First-principles data

Al(CH3CH(CH2)CH3)3 adsorbed on Al/Ni-terminated NiAl(110) precovered with 1.2 iPr-dad per nm², 1.64 nm² cell, iPr-dad: 1,4-diisopropyl-1,4-diazabutadiene; r2SCAN+rVV10//rev-vdW-DF2 (remark: the same calculation in rev-vdW-DF2 missed its lab check on clean surfaces; an adsorbed state may be short-lived; it binds differently on the clean surface); weakening of adsorption relative to the clean surface (positive if weaker): 0.38 eV
Al vacancy near the Si<sub>3</sub>N<sub>4</sub>/Al<sub>0.25</sub>Ga<sub>0.75</sub>N interface, polar faces of Al<sub>0.25</sub>Ga<sub>0.75</sub>N, 5.8 Å into the Al0.25Ga0.75N from interface 1, the metal face, (0001), of Al0.25Ga0.75N against Si3N4, at a site bonded to 4 N, Fermi level at the VBM of Al0.25Ga0.75N, against fcc Al; DFT-HSE06 (remark: one site in one model; the defect moves or rebonds away from this site; a hybrid's energy for a metal is a doubtful reference; not checked against measurements); ΔH<sub>f</sub> (q = +4): 6.70 eV; ΔH<sub>f</sub> (q = +3): 6.80 eV; ΔH<sub>f</sub> (q = +2): 8.07 eV
aqueous conversion of [Pd(C2H6NO)(H2O)2]⁺ (square planar, singlet, ligand bound by 1 alcohol O and 1 amine N) to [Pd(C2H7NO)(OH)(H2O)2]⁺ (square planar, singlet, ligand bound by 1 amine N, protonated at alcohol O), balanced by liquid water; ligand, in any protonation state: ethanolamine; LC-ωPBE-D3(BJ)/SMD//B3LYP-D4 with no outer waters (remark: not checked against measurements); change in standard Gibbs free energy at 25 °C: 16.7 kJ/mol
bare bixbyite Y2O3(111), recoil ejection of O from the surface, 25° off-normal (outward) kick at a random open azimuth to the topmost O with 3 O-Y bonds to the surface, 12.43 eV, one trajectory, 1.94 nm² cell, 0 K; r2SCAN molecular dynamics; out-of-plane kinetic energy of the oxygen atom at 5.22 fs: 9.11 eV; out-of-plane kinetic energy of the oxygen atom at 10.07 fs: 7.10 eV; out-of-plane kinetic energy of the oxygen atom at 15.52 fs: 4.99 eV; out-of-plane kinetic energy of the oxygen atom at 22.82 fs: 3.42 eV; out-of-plane kinetic energy of the oxygen atom at 30.88 fs: 2.53 eV; out-of-plane kinetic energy of the oxygen atom at 40.75 fs: 1.93 eV